DFT results

Task: estimate the PBEsol ΔSCF on r2SCAN+rVV10 geometries result for an F atom (bonded to Hf of the surface; accepting an H bond from O) of reacted SiMe3F (split into C3H9Si (on O) and F (on Hf)) on HfO2(-111) (monoclinic, hydroxylated, 2.3 terminal OH nm⁻² + 2.3 bridging OH nm⁻²) (areal coverage of 0.76 per square nanometer) (remark: its lab check passed, but had no case like this; other products may be lower).
Answer: core-level F 1s binding energy (from the vacuum level of the adsorbate-free surface, calibrated to one measured line) 689.28 eV